Simulation summary

Calculations on Hf3TiP4 (P3m1) with DFT-PBEsol yield a ΔEf of -1.35 eV/atom.

With DFT-r2SCAN, we obtain for Hf3Rh2PdAl3 (P-62m, No. 189) a ΔEf of -0.87 eV/atom.

Calculations on CoPt2Cu (R3m, No. 160) with AM05 (remark: doubtful: it includes the strain energy of another functional's geometry) yield a ΔEf of 0.03 eV/atom.

With rev-vdW-DF2, we obtain for AsSeCl (P3m1, No. 156) a ΔEf of -0.46 eV/atom.